Calculated properties

crystal	case	method	remark	theoretical mean energy of the Sb p level in the gap (above the valence band edge) [eV]	theoretical bottom of the Sb p level in the gap (above the valence band edge) [eV]	theoretical top of the Sb p level in the gap (above the valence band edge) [eV]	occupancy of the Sb p level in the band gap [%]	share on Sb of the Sb p level in the gap [%]
heavily antimony-doped 4H-SiC (P6_3mc) with 1.56% carbon-site substitution (7.6×10²⁰ cm⁻³)	dopants: neutral and periodic, site: hexagonal, neighbors: 4 Si, lattice: undoped r2SCAN, site symmetry: 3m, SOC: off	HSE06 on r²SCAN geometries	not checked against measurements; another form is close in energy, and other methods may prefer it; the valence band edge is ill-defined	0.25	0.21	0.31	100	27
4H polytype of SiC (P6₃mc) with antimony substituted for 2.78% of its carbon atoms (1.3×10²¹ dopants per cm³)	dopants: neutral and periodic, site: hexagonal, neighbors: 4 Si, lattice: undoped r2SCAN, site symmetry: 3m, SOC: off	TASK on r²SCAN geometries	not checked against measurements; another form is close in energy, and other methods may prefer it; the valence band edge is ill-defined	0.12	-0.69	0.70	100	31
heavily antimony-doped 3C-SiC (F-43m, doping concentration 1.8×10²¹ cm⁻³, 3.7% C-site substitution)	periodic dopants in the neutral charge state, lattice vectors of the r2SCAN-relaxed undoped host, spin-orbit effects omitted	HSE06 on r²SCAN geometries	not checked against measurements; the valence band edge is ill-defined	0.51	0.33	0.77	100	34